Computed values

With r²SCAN+rVV10, we obtain for the etch step (*O)3Zr(OH) + HF(g) + H2O(g) → (*O)3ZrF + H2O(g) + H2O(g) (HF replacing OH, with H2O as the proton's relay; Zr in place of the reacting Si atom) on α-cristobalite SiO2(101) at a single-silanol coverage of 4.9 groups/nm² (1.63 nm² surface cell) (remark: the saddle covers only a later part of the step; the saddle may be that of another motion) a Zr-F distance at the transition state (a bond that the reaction forms) of 1.95 Å, a O-H distance at the transition state (a bond that the reaction forms, shorter of two) of 0.97 Å, a O-H distance at the transition state (a bond that the reaction forms, longer of two) of 0.98 Å, a fluorine–hydrogen separation in the transition state for the bond that breaks of 1.85 Å, an oxygen–hydrogen separation in the transition state for the bond that breaks of 1.77 Å and a zirconium–oxygen separation in the transition state for the bond that breaks of 3.65 Å.

With r²SCAN+rVV10, we obtain for the etch step *ZrF4 + HF(g) → *ZrF4-F + H (on 1 O) (HF splitting its H-F bond) on fluorinated monoclinic ZrO2(-111), with 18.0 F per nm² (at a site with one Zr that starts bonded to O at 1.97, O at 1.99, O at 2.24, F at 2.02, F at 2.07, F at 2.16 and F at 2.36 Å, 1.33 nm² cell) (remark: the surface is metastable, as it has a lower form) a Zr-F distance at the transition state (a bond that the reaction forms) of 2.05 Å, a fluorine–hydrogen separation in the transition state for the bond that breaks of 1.36 Å and a lower bound on the magnitude of the TS imaginary frequency of 208 cm-1.